DFT results

We ran AM05 on Ta5TiFe2 in P-4m2 (remark: doubtful: it includes the strain energy of another functional's geometry) and found that its mixing energy relative to Ta<sub>3</sub>Fe and Ti<sub>3</sub>Fe in the Pm-3n structure is -7.344 meV atom⁻¹.
When TaTi<sub>5</sub>Fe<sub>2</sub> in P-4m2 is calculated with r2SCAN+rVV10 (remark: doubtful: the cell and its end members may not have kept one structure), the mixing energy relative to Ta<sub>3</sub>Fe and Ti<sub>3</sub>Fe in the Pm-3n structure is -4.696 meV atom⁻¹.